Simulation summary

[PBE] BaLa₃Sb₃S (P6̄m2): atomic volume = 40.1 A^3/atom
[MACE-MPA-0 (machine-learned potential)] Al4NPAs2 (R3m): bulk elastic modulus = 86 GPa
[PBE] IrSnO4 (Cmmm), +1% biaxial strain in the (100) plane: unit cell dimension a = 6.615 angstrom, b = 6.729 angstrom, lattice constant c = 3.263 angstrom, calculated density = 8.572 g cm⁻³, average nearest-neighbour interatomic distance = 2.031 angstrom, shortest Ir–neighbor distance in the first coordination shell = 2.008 angstrom
[AM05] ordered Ga₀.₂Al₀.₈P (I4̄m2), under biaxial strain of -1% in the (001) plane: atomic volume = 20.4 A^3/atom
[r²SCAN] AlB2-type NbB₂, +2% strain along [0001], no Poisson relaxation: lowest Γ-point phonon frequency excluding acoustic modes (imaginary reported as negative) = 404.7 1/cm
[LAK] intermetallic PtPb (P6₃/mmc), under biaxial strain of +1% in the (101̄0) plane: mean density of states in a window of roughly ±0.2 eV centred on EF = 0.500 states/eV per atom, mean Fermi speed = 7.543 10⁵ m/s, E(ε) − E(0) = 1.659 meV/atom, direction-averaged in-plane stress σip (positive for tension) = 1.130 GPa
[PBEsol] ordered Mg₀.₆₂₅Cd₀.₃₇₅Te (P222): calculated electronic band gap = 1.62 eV
[LDA] Sr2MgWO6 (I4/m), -1% uniaxial strain along [001] (remark: doubtful): hole conductivity effective mass (directional harmonic mean) = 1.844 mₑ